First-principles data

Calculations on ordered Cd0.25Mg0.25Zn0.5Se0.5S0.5 in Cmm2 (1/1 superlattice) with DFT-PBE yield a theoretical density of 4.230 g cm⁻³, an average distance from each atom to its closest neighbor of 2.449 Å, an a-axis lattice constant of 8.081 Å, a lattice parameter b of 8.166 Å, a lattice parameter c of 5.825 Å and a mean bond length at the Se site for 4-fold coordination of 2.545 Å.